First-principles data

ruthenium at the coincidence-lattice interface between Mo(110) and the N-terminated (000$\bar{1}$) face of wurtzite-structure AlN (0.84 nm² of interface per solute atom, surface cell ratio 6:5, relative rotation 19.5°, residual AlN strain 1.4% / -0.6%) was studied in DFT-r2SCAN (remark: not checked against measurements; an idealized interface, with no sites tried inside the AlN; includes a transfer of charge that parted faces wouldn't have), where its free-surface segregation energy from a substitutional site in bulk Mo (negative if bound) (solute on the AlN fracture surface) equals -0.17 eV.
*HCN → *CN + *H on the Al/Ru-terminated RuAl(110) facet was studied in harmonic transition-state theory on RPBE//rev-vdW-DF2, where its log10 of the forward rate constant in s⁻¹ (200 °C) equals 5.5, its log10 of the forward rate constant in s⁻¹ (300 °C) equals 7.0, its log10 of the forward rate constant in s⁻¹ (400 °C) equals 8.0, its log10 of the backward rate constant in s⁻¹ (300 °C, per site at unit coverages) equals 6.6 and its log10 of the reaction probability per collision from the gas (300 °C) equals 0.0.
Within PBEsol on r2SCAN+rVV10 geometries, perovskite BaTiO3 with 1 In for Ti and 1 interstitial H in 8 formula units (lowest arrangement found, stress-free, space group P1, pseudocubic axes a ≤ b ≤ c) (remark: not checked against measurements) is found to have a mean Born effective charge of H along a of 0.34 e, a mean Born effective charge of H along b of 0.87 e and a mean Born effective charge of H along c of 0.41 e.
A Ga atom (bonded to 4 O; 3.83 Å from the defect) at interstitial H (charge -1; as a hydroxyl; nearest metals Ga at 2.4 Å, In at 2.6 Å, Ga at 2.7 Å, Ga at 2.9 Å and Ga at 2.9 Å) in non-crystalline In-Ga oxide of metal composition In:Ga = 1:5 was studied in HSE06 on r2SCAN geometries (remark: such values missed their lab check; a learned potential made the glass; metals trap two of the electrons, and in HSE06 such forms are almost never as stable as charge +1), where its quadrupole coupling C_Q of ⁷¹Ga equals 12.3 MHz.
Within PBEsol ΔSCF on r2SCAN geometries, an added O atom (bonded to 5 Ti at 2.09 to 2.23 Å; 2.4 Å into the electrode from the electrode's outer plane) at interstitial O (2.4 Å into the electrode from the electrode's outer plane) in a stack of monoclinic HfO2(010) between TiN(001) electrodes with 7.5 more O per nm² (remark: atoms' shifts narrowly missed their lab check; one small model of the interface; includes a wider rearrangement of the stack) is found to have a core-level O 1s binding energy (from the Fermi level, calibrated to one measured line) of 530.93 eV.
Within DFT-PBEsol, cubic GaSb in F$\bar{4}$3m, cubic (under (001)[100] shear, all other stress components relaxed) (remark: not checked against measurements) is found to have an engineering shear strain at the peak stress of 22.6 %.
AlSb (F-43m) with Te on 3.12% of the Sb sites (5.4×10²⁰ cm⁻³) (periodic array of neutral dopants, at the undoped r2SCAN+rVV10 lattice, no spin-orbit coupling) was studied in TASK on r2SCAN geometries (remark: not checked against measurements), where its band velocity relative to the undoped band's (corrected for the array's band folding, at the Fermi surface) equals 0.99, its spectral weight kept by the unfolded band (at the Fermi surface) equals 91 %, its share of the band on Te (at the Fermi surface) equals 4.1 % and its share of the band on the replaced atom before doping (at the Fermi surface) equals 1.8 %.
Mg on In's site in bixbyite In2O3 in Ia-3 (on the In site with 6 O neighbours at a mean 2.19 Å, net spin 1 μB at charge 0 and 0 μB at charge -1, in a metastable form at charge -1) was studied in DFT-r2SCAN (remark: the same atoms are lower as another defect; from an extrapolated curve; such values missed their lab check), where its relaxation energy (charge 0, from the geometry of charge -1) equals 0.47 eV and its Huang Rhys factor (charge 0, from the geometry of charge -1) equals 14.
an adatom of Ga on free-standing monolayer 2H-WSe2 was studied in r2SCAN+rVV10 with spin–orbit coupling (remark: such values missed their lab check), where its transition level above valence band (+1/0) equals 0.99 eV, its transition level below conduction band (+1/0) equals 0.42 eV, its transition level relative to the vacuum level (+1/0) equals -4.10 eV, its transition level above valence band (0/-1) equals 1.73 eV, its transition level below conduction band (0/-1) equals -0.32 eV and its transition level relative to the vacuum level (0/-1) equals -3.36 eV.
the gas-phase dissociative electron attachment e⁻ + SnH3(NHtBu) → SnH2(NHtBu) + H⁻ was studied in CCSD(T)//ωB97X-D3(BJ) (remark: not checked against measurements), where its thermochemical threshold energy at 0 K equals 2.35 eV.
An O atom (bonded to 3 In; 2.98 Å from the defect) at interstitial H (charge -1; as H on metal; nearest metals In at 1.9 Å, In at 2.0 Å, In at 2.9 Å, Zn at 3.1 Å and Zn at 3.4 Å) in non-crystalline In-Zn oxide of metal composition In:Zn = 5:1 was studied in LAK on r2SCAN geometries (remark: such values missed their lab check; a learned potential made the glass; usually not the lowest form at this charge), where its quadrupole coupling C_Q of ¹⁷O equals 4.91 MHz.
Within DFT-PBEsol, cubic AlNi$_3$ in Pm$\bar{3}$m, cubic (AuCu₃-type structure, shear strain on (111) in [$\bar{1}$$\bar{1}$2], with all other stresses allowed to relax) is found to have a strain energy (at 1.4% shear strain) of 0.5 meV/atom, a strain energy (at 3.5% shear strain) of 2.9 meV/atom, a strain energy (at 7% shear strain) of 12.1 meV/atom, a strain energy (at 10.5% shear strain) of 28.4 meV/atom and a strain energy (at 14% shear strain) of 51.8 meV/atom.
The band of the O-H stretch of weakly hydrogen-bonded OH bonded to Hf and Si (one mode per cell) at the reacting site after the step Hf-O-H* + AlMe3 → Hf-O-AlMe2* + CH4 (earlier: HfCl4 binds at O-H and loses Cl as HCl, then H2O replaces the grafted group's Cl with OH, releasing HCl (three times)) on α-cristobalite SiO2(101) with 4.9 single silanols per nm² (1.6 nm² cell) was studied in rev-vdW-DF2 (remark: the product may have lower forms), where its mean length of the stretching bonds equals 0.983 Å.
Within TASK on r2SCAN geometries, In-doped MgZnO$_2$ (Pmc2₁), 12.5% In_Zn, 2.6×10²¹ cm⁻³ (ordered alloy, periodic dopants in charge state q = 0, undoped lattice parameters from r2SCAN, w/o SOC) (remark: not checked against measurements; the mass is rough, as the band is strongly mixed) is found to have a band velocity relative to the undoped band's (corrected for the array's band folding, at the Fermi surface) of 0.95.
An O atom (bonded to 4 In; 3.02 Å from the defect) at interstitial H (charge -1; as a hydroxyl; nearest metals Zn at 2.2 Å, In at 2.3 Å, In at 2.4 Å, In at 2.6 Å and Zn at 2.7 Å) in non-crystalline In-Zn oxide of metal composition In:Zn = 2:1 was studied in LAK on r2SCAN geometries (remark: such values missed their lab check; a learned potential made the glass; it may ionize in a larger cell; metals trap two of the electrons, and in HSE06 such forms are almost never as stable as charge +1; includes a lasting rearrangement of the glass), where its quadrupole coupling C_Q of ¹⁷O equals 2.97 MHz.
Within ωB97M-V//ωB97X-D3(BJ), the exit-channel complex of the protolysis TaF$_5$(g) + HBr(g) → TaBrF$_4$(g) + HF(g) (spin multiplicity 1) (remark: not checked against measurements) is found to have an enthalpy at 298 K relative to the separated reactants of 0.4 kJ/mol.